Simulation summary

With PBEsol, we obtain for cobalt on the niobium site (Co(Nb)) in niobium disilicide in P6₂22 (remark: not checked against measurements; it's magnetic in only some functionals) a relative formation energy of Co (most stable site = 0) under extreme Nb-rich conditions, at which a native defect forms at no energy cost of 2.67 eV, a relative formation energy of Co (most stable site = 0) under extreme Si-rich conditions, at which a native defect forms at no energy cost of 0.00 eV and an E_f − E_f,min for Co sites at mid-range chemical potentials of 0.00 eV.
With r2SCAN, we obtain for cobalt on the silicon site (Co(Si)) in titanium disilicide in Cmcm (the 4c Si site whose nearest neighbor is Si at 2.51 Å) (remark: not checked against measurements; its electronic state is unsure) a relative formation energy of Co (most stable site = 0) under extreme Ti-rich conditions, at which a native defect forms at no energy cost of 0.00 eV, a relative formation energy of Co (most stable site = 0) under extreme Si-rich conditions, at which a native defect forms at no energy cost of 0.86 eV and an E_f − E_f,min for Co sites at mid-range chemical potentials of 0.00 eV.
Calculations on cobalt on the molybdenum site (Co(Mo)) in intermetallic Mo₃Al in Pm-3n with r2SCAN (remark: not checked against measurements; it's magnetic in only some functionals) yield a relative formation energy of Co (most stable site = 0) under extreme Mo-rich conditions, at which a native defect forms at no energy cost of 1.58 eV, a relative formation energy of Co (most stable site = 0) under extreme Al-rich conditions, at which a native defect forms at no energy cost of 0.00 eV and an E_f − E_f,min for Co sites at mid-range chemical potentials of 0.20 eV.
Calculations on cobalt on the nickel site (Co(Ni)) in nickel monoaluminide in Pm-3m with PBEsol (remark: not checked against measurements; it's magnetic in only some functionals) yield a relative formation energy of Co (most stable site = 0) under extreme Ni-rich conditions, at which a native defect forms at no energy cost of 0.00 eV, a relative formation energy of Co (most stable site = 0) under extreme Al-rich conditions, at which a native defect forms at no energy cost of 0.00 eV and an E_f − E_f,min for Co sites at mid-range chemical potentials of 0.00 eV.